Computed values

crystal	symmetry	method	result
C15H21BrO	P21, #4	DFT-r2SCAN	r²SCAN energy gap without spin-orbit interaction 4.19 eV
Nb6Zn6N	Fd-3m, #227	DFT-r2SCAN	spectral reflectance R(λ) at 450 nm 54 %; spectral reflectance R(λ) at 550 nm 55 %; spectral reflectance R(λ) at 633 nm 57 %; spectral reflectance R(λ) at 650 nm 58 %
Cs2KAgO2	Pnnm, #58	r²SCAN+rVV10	electron effective mass for density of states calculations 0.68 m_e; effective density of states in the conduction band at 300 K 1.4e+19 cm⁻³; ΔE to next CB 0.18 eV; hole effective mass 5.1 m_e; effective hole mass for density of states calculations 6.4 m_e; VB effective density of states at 300 K 4e+20 cm⁻³
AuZn4	I4/m, #87	DFT-r2SCAN	imaginary part of the interband dielectric function at 3 eV 7.7; imaginary part of the interband dielectric function at 5 eV 3.0